MACE-MPA-0 (machine-learned potential) run on Sc5C3N in P63mc, hexagonal, [0001], [1-100] shear strain component = +1.5% finished: softest optical mode frequency at q = 0 (negative if unstable) = 60.62 cm-1
DFT-PBEsol run on In4AlPSb4 in R3m finished: formation enthalpy = -0.08 eV/atom
DFT-PBEsol run on Bi2SrO6 in P-31m, trigonal (remark: without LO-TO splitting) finished: top zone-centre optical mode = 560 cm-1
DFT-r2SCAN run on Ba4PdPt3Te4 in C2 finished: speed of sound (shear waves, polycrystal) = 1.739 km s⁻¹, Debye temperature from elastic constants = 188.2 K
DFT-HSE06 run on ScIn3O6 in R3 (remark: doubtful: it includes the strain energy of another functional's geometry) finished: formation enthalpy = -2.12 eV/atom
B3PW91 run on SnBePAs in Cc, monoclinic finished: calculated band gap = 1.80 eV
DFT-PBEsol run on SrBaO4 in C2/m finished: K_0 = 80 GPa
DFT-HSE06 run on Al2Zn2La in P4/mmm, tetragonal finished: K_0 = 76 GPa
DFT-HSE06 run on SbSO in I4/mmm, tetragonal, +2% uniaxial deformation along [110], cell otherwise fixed finished: E_strain = 4.495 meV/atom, uniaxial stress (+ tensile, − compressive) = 4.071 GPa
MGGAC run on CsLiZnF6 in P312, +1.5% shear strain between [11-20] and [1-100] finished: calculated band gap = 0.00 eV
DD-RSH-CAM run on MgCdZn4Se2Te4 in C222, +1.2% shear strain between [100] and [010] finished: calculated smallest direct gap = 2.402 eV
SevenNet-l3i5 (machine-learned potential) run on RuLiCl6 in R-3, rhombohedral (remark: not the ground state) finished: softest optical mode frequency at q = 0 (negative if unstable) = 49.66 cm-1